Computed values

With r2SCAN, we obtain for a vacant Si site adjacent to a S atom occupying an O lattice site in alpha-quartz SiO2 (P3221, No. 154) (charge-state-specific ground-state geometry) (remark: not checked against measurements) a (2+/0) transition level above the valence band of 2.95 eV. With HSE06 on r²SCAN+rVV10 geometries, we obtain for m-phase Hf0.5Zr0.5O2 (P21/c) containing lanthanum at 12.5% and molybdenum at 6.25% of all cations (σ = 0, single SQS configuration, Hf13Zr13La4Mo2O64) (remark: not checked against measurements; the monoclinic phase is strongly distorted) a computed bandgap (counting any defect levels) of 3.27 eV. Calculations on an O vacancy with 2 N in place of 2 O beside it near the interface of orthorhombic Hf0.5Zr0.5O2(100) on amorphous SiO2 (0.7 Å from interface 1, on the orthorhombic Hf0.5Zr0.5O2 side) with TASK (remark: one site in one model; a metastable level in HSE06; includes a wider rearrangement of the stack; the same calculation in HSE06 missed its lab check) yield a trap energy above the o-Hf0.5Zr0.5O2 valence band maximum, +1/0 transition of 1.87 eV. With ωB97M-V/SMD//B3LYP-D4, we obtain for the third transition state in the aqueous cleavage of the Si-Si bond of Si(OH)3-Si(SiH3)(GeH3)2 (a cluster model of SiGe) by water (3 further explicit waters, in pure water, associative path; at this point: H transfer) a charge of the central Si in Knizia's intrinsic atomic orbital scheme of 1.96 e and an IAO atomic charge on the departing Si atom of -0.33 e. With DD-PBE0 on HSE06 geometries, we obtain for a Sc atom occupying a Si lattice site adjacent to a Mg atom occupying a Si lattice site in 4H-SiC (P63mc, No. 186) (4H polytype, charge +1, spin 2, on the hexagonal site of Si and the quasi-cubic site of Si, about Cs symmetry, nucleus: Si with 4 C at 1.86 to 1.89 Å, 5.98 Å from the atom with the most spin, mean of 2 alike) (remark: the ground state is unsure) a Voronoi spin population of the atom of 0.006 electrons. Calculations on an interstitial N atom adjacent to a Nb atom occupying a Hf lattice site in monoclinic HfO2 (charge +1, spin 1/2, about C1 symmetry, nucleus: Hf with 6 O at 2.03 to 2.24 Å and 1 N at 2.21 Å, 2.21 Å from the atom with the most spin) with r²SCAN on HSE06 geometries (remark: this charge is never the stable one) yield a Voronoi spin population of the atom of 0.002 electrons. With HSE06 ΔSCF on r²SCAN+rVV10 geometries, we obtain for an N atom (in C6H18N3V; bonded to 2 C and V; one of 3 alike) of the adsorbed product of the step Si-H* + V(NMe2)4 → Si-V(NMe2)3* + HNMe2 on hydrogen-passivated Si(100)-2×1 surface with a single H on every dimer atom (adsorbed at an areal density of 0.85/nm²) (remark: its lab check passed, but had no case like this; the product may have lower forms) a N 1s core ionization energy (relative to the vacuum level of the surface with no adsorbate, calibrated using one experimental peak) of 402.63 eV. With r²SCAN on r²SCAN+rVV10 geometries, we obtain for an N atom (in C8H25N4Zr; bonded to H, 2 C and Zr) of reacted Zr(NMe2)4 (turned into C8H25N4Zr (with H from the slab, on O)) on amorphous Al2O3 bearing 7.2 OH groups per square nanometer (adsorbed at an areal density of 0.45/nm²) (remark: one small patch, and a learned potential made the glass; the surface is metastable, as it has a lower form; other products may be lower) an initial-state Bader charge of N (no core hole) of -1.22 e, a final-state Bader charge of N, including the core-hole charge of -1.23 e and a ΔN_Bader of the adsorbate (core-hole state minus ground state, overestimates charge transfer) of 0.07. With PBEsol, we obtain for the band of the Zr-O stretch of OH bonded to two Zr (mixed with the bend of OH bonded to two Zr; one mode per cell) at the reacting site after the step O-H* + MoO2Cl2 → O-MoO2Cl* + HCl on hydroxylated monoclinic ZrO2(001), with 7.5 bridging OH per nm² (1.1 nm² cell) (remark: such values missed their lab check in r2SCAN+rVV10; the product may have lower forms; less sure, as it couples to atoms that were held) a harmonic wavenumber of 504 cm⁻¹. With G0W0@ωB97X-D3(BJ)//ωB97X-D3(BJ), we obtain for gaseous SiH(OH)2 (name: hydridodihydroxosilicon) (remark: not checked against measurements) a binding energy of occupied level 7, counted from the highest, with levels of like energy grouped of 14.1 eV, a binding energy of occupied level 8, counted from the highest, with levels of like energy grouped of 14.4 eV, a binding energy of occupied level 9, counted from the highest, with levels of like energy grouped of 14.8 eV, a binding energy of occupied level 10, counted from the highest, with levels of like energy grouped of 15.3 eV, a binding energy of occupied level 11, counted from the highest, with levels of like energy grouped of 18.0 eV and a binding energy of occupied level 12, counted from the highest, with levels of like energy grouped of 19.5 eV. Calculations on the gas-phase ligand exchange RhHCl2 + SiH4 → RhH2Cl + SiH3Cl with r²SCAN-D4//ωB97X-D3(BJ) (remark: not checked against measurements; DFT didn't confirm the whole path; the saddle lies below the separated products; part of the path wasn't followed, so the barrier may be higher) yield an enthalpy change from the separated reactants to the singlet activated complex at 298 K of -104.9 kJ/mol. Calculations on an In atom (bonded to 5 O; to 6 O without the defect; 2.70 Å from the defect) at an O vacancy holding one H (charge -1; as H on metal; the missing O was bonded to 3 In and 1 Zn; nearest metals In at 1.6 Å, In at 2.0 Å, Zn at 2.3 Å, In at 2.7 Å and In at 3.6 Å) in a-InZnO (In:Zn = 1:3) with LAK on r²SCAN geometries (remark: such values missed their lab check, which had only other elements; a learned potential made the glass; it may ionize in a larger cell; metals trap two of the electrons, and in HSE06 such forms are almost never as stable as charge +1) yield a ¹¹⁵In quadrupolar coupling constant C_Q of -243 MHz. Calculations on the aqueous cleavage of the Ti-N bond of Ti(OOH)(OH)2-NHTi(OH)3 (a cluster model of titanium nitride in peroxide) by HCl (3 additional explicit water molecules, 1 M preassociated etchant, incoming ligand binds to the metal first) with r²SCAN-D4/SMD//B3LYP-D4 (remark: this method missed its lab check; rough, as its top isn't a saddle; the metal has fewer neighbors than in many solids, so may react far more easily than its film; the metal may hold too few waters; ωB97M-V's barriers on metals are below measured ones; forms with a further bridge, which can be much lower, were left out) yield a maximum Gibbs energy rise from the reactants or any minimum to a later transition state at 25 °C of 64.1 kJ/mol and a log10 k (Eyring, per bond, k in s⁻¹, 25 °C, 1 M preassociated etchant) of 1.6. Calculations on polar Pca2₁ HfO2 with cation-site fractions of 3.12% Mg and 6.25% Ta (fully relaxed, one Hf29Ta2MgO64 special quasirandom structure (SQS), single-domain, x_1 along the long axis and x_3 along P, with P referenced to fluorite) with PBEsol (remark: not checked against measurements) yield a second-order elastic constant C44 of 89 GPa, a second-order elastic constant C55 of 89 GPa and a second-order elastic constant C66 of 129 GPa. Calculations on an interstitial Co atom in Al7BN8 (Cm, No. 8) (chemically ordered alloy) with HSE06 (remark: a lower state may be missing; this method missed its lab check on levels) yield an emission FWHM at 300 K for hole capture in charge state 0 of 0.70 eV. With harmonic transition-state theory on rev-vdW-DF2, we obtain for the reaction Al(CH3)3* → Al(CH3)2* + CH3* on Al/Cu-terminated η2-CuAl(001) (axes b < c < a) (remark: this method missed its lab check on barriers) a 200 °C forward rate constant, log10(k/s⁻¹) of 12.3, a 300 °C forward rate constant, log10(k/s⁻¹) of 12.4, a 400 °C forward rate constant, log10(k/s⁻¹) of 12.4, a log10 of the reverse rate constant in s⁻¹ at 300 °C, per site at unit coverages of 9.2 and a log10 γ at 300 °C, γ = reaction probability per gas-surface collision of 0.0.